{"compound": "CaMn2O4", "space_group": "Pbcm", "system": "(100) surface, ending in Ca over O and Mn2O3", "method": "r2SCAN+U", "theoretical forbidden gap width at the crystal surface [eV]": 2.26}